## bare TiN(100) surface, tricarbonyl(cycloheptatriene)molybdenum adsorbed on a full inhibitor layer of 3-hexyne (bound by hexyne → C6H9* + ½ H2; 2.8 per nm²), 1.78 nm² surface unit cell
r²SCAN+rVV10 results
shortest oxygen–titanium distance, from the molecule to the surface: 2.60 Å
vertical distance of the precursor's Mo above the undisturbed layer's highest heavy atom: 0.8 Å
total Bader charge of the adsorbed molecule: -0.18 e